DFT results

We ran PET-MAD-S 1.6+D3(BJ) (machine-learned potential) on SnPtS₄ in P3m1 ((1,1) superlattice) and found that its average lattice thermal conductivity at 300 K is 35.01 W/m·K, its basal-plane (⊥ c) lattice thermal conductivity at T = 300 K is 51.61 W/m·K, its κ_ph ∥ c at 300 K is 1.800 W/m·K and its mean κ_lat of the monoisotopic crystal at T = 300 K is 36.37 W/m·K. We ran DFT-PBEsol on Ti₂Pt₂GaSb in I4̄2d and found that its direction-averaged hole mass m_h (harmonic mean) is 0.827 m0, its Voigt–Reuss–Hill shear modulus is 58.99 GPa, its VRH-averaged elastic modulus E is 156.8 GPa, its C11 is 211.4 GPa and its C12 is 125.7 GPa. We ran DFT-r2SCAN on TaCuPtPd in I4̄m2 and found that its density of states N(E) averaged over approximately E_F ± 0.2 eV is 0.862 states/eV per atom, its mean carrier speed at the Fermi energy is 2.451 10⁵ m/s, its orientationally averaged unscreened plasma frequency is 4.079 eV, its unscreened plasma energy in the basal plane is 4.664 eV, its c-axis Drude plasma frequency is 2.531 eV and its orientationally averaged ρλ figure of merit is 10.61 10⁻¹⁶ Ω m². We ran DFT-HSE06 on Mg₃S₂Se in Immm and found that its computed E_g^dir is 3.217 eV.